DFT results

| Crystal | Space group | Case | Method | Result |
|---|---|---|---|---|
| h-BN | - | vanadium substituting for boron | HSE06 | shortest V–N bond length, q = -1 1.92 Å; off-center displacement of V (charge state -1) 1.20 Å |
| wurtzite AlN | P63mc | vanadium (V, which isn't a vacancy) on Al's site | r2SCAN | shortest V–N bond length, q = +1 1.89 Å; off-center displacement of V (charge state +1) 0.05 Å; shortest V–N bond length, q = 0 1.97 Å; off-center displacement of V (charge state 0) 0.06 Å; shortest V–N bond length, q = -1 2.05 Å; off-center displacement of V (charge state -1) 0.08 Å |